{"compound": "TiGeO4", "space_group": "Pmn21, No. 31", "method": "r²SCAN", "calculated smallest direct gap [eV]": 2.069}
{"compound": "HfO2", "space_group": "P-3m1", "system": "+1.8% shear strain between [11-20] and [0001]", "measured": "unstrained HfO2 (phase not stated): static permittivity = 21 (approximate value)", "method": "PBE+D3(BJ)", "static dielectric constant": 18.1}
{"compound": "PdNb2S3Se3", "space_group": "Cm", "system": "-1.6% uniaxial strain along [010]", "method": "PBE+D3(BJ)", "volume [Å³ per atom]": 19.6}
{"compound": "ordered InP0.875As0.125", "space_group": "Cm, No. 8", "method": "GGA-PBEsol", "volume [Å³ per atom]": 25.9}